According to rev-vdW-DF2, the reaction H2O* + O* → 2 OH* on Al/Co-terminated CoAl(110) precovered with 6.6 AlCl per nm² (periodic surface cell of 0.91 square nanometres) has an oxygen-hydrogen distance in the activated complex (bond being broken) of 1.28 angstrom, a H-O separation at the saddle point for the nascent bond of 1.21 angstrom, a transition-state imaginary-mode wavenumber with immobile slab atoms, sign dropped of 932 cm^-1, a q_Bader(ads) at the TS of -1.63 e and a ΔE_ZPE‡ for the forward reaction of -0.11 eV.
At the rev-vdW-DF2 level, the reaction H2O* → OH* + H* on Ir(111) precovered with 2.9 CH2CHCH2 per nm² (1.03 nm² cell) shows an oxygen-hydrogen distance in the activated complex (bond being broken) of 1.40 angstrom, a transition-state imaginary-mode wavenumber with immobile slab atoms, sign dropped of 1094 cm^-1, a q_Bader(ads) at the TS of -0.22 e and a ΔE_ZPE‡ for the forward reaction of -0.12 eV.
At the rev-vdW-DF2 level, bond cleavage in CH2OH* yielding HCHO* + H* on ε-TaN(10-11) terminated by N atoms shows an oxygen-hydrogen distance in the activated complex (bond being broken) of 1.21 angstrom, a transition-state imaginary-mode wavenumber with immobile slab atoms, sign dropped of 1279 cm^-1, a q_Bader(ads) at the TS of -0.46 e and a ΔE_ZPE‡ for the forward reaction of -0.12 eV.
According to rev-vdW-DF2, CH3OH* + Cl* → CH3O* + HCl* on Mo(110) predosed to 5.3 Cl per nm² (periodic surface cell of 1.12 square nanometres) (remark: the layer rearranges into a higher form than its reference, and a lower one may exist) has an oxygen-hydrogen distance in the activated complex (bond being broken) of 1.62 angstrom, a H-Cl separation at the saddle point for the nascent bond of 1.36 angstrom, a transition-state imaginary-mode wavenumber with immobile slab atoms, sign dropped of 23 cm^-1, a q_Bader(ads) at the TS of -0.63 e and a ΔE_ZPE‡ for the forward reaction of -0.15 eV.
According to rev-vdW-DF2, the reaction H2O* + Cl* → HCl* + OH* on Ru(0001) precovered with 5.9 Cl per nm² (1.02 nm² cell) has an oxygen-hydrogen distance in the activated complex (bond being broken) of 1.34 angstrom, a H-Cl separation at the saddle point for the nascent bond of 1.45 angstrom, a transition-state imaginary-mode wavenumber with immobile slab atoms, sign dropped of 134 cm^-1, a q_Bader(ads) at the TS of -0.56 e and a ΔE_ZPE‡ for the forward reaction of -0.17 eV.
At the rev-vdW-DF2 level, the reaction COH* → CO* + H* on Si-terminated HfSi(210) (axes b < c < a) shows an oxygen-hydrogen distance in the activated complex (bond being broken) of 1.29 angstrom, a transition-state imaginary-mode wavenumber with immobile slab atoms, sign dropped of 1367 cm^-1, a q_Bader(ads) at the TS of -1.50 e and a ΔE_ZPE‡ for the forward reaction of -0.19 eV.
At the rev-vdW-DF2 level, the forward step dmap* + CH3CH2OH* → Hdmap* + CH3CH2O* on nickel(111) (Hdmap: 1-dimethylamino-2-propanol, dmap: 1-dimethylamino-2-propoxide) (remark: the saddle has no imaginary mode on a rigid slab) shows an oxygen-hydrogen distance in the activated complex (bond being broken) of 1.45 angstrom, an O-H separation at the saddle point for the nascent bond of 1.05 angstrom, a q_Bader(ads) at the TS of -0.48 e and a ΔE_ZPE‡ for the forward reaction of -0.05 eV.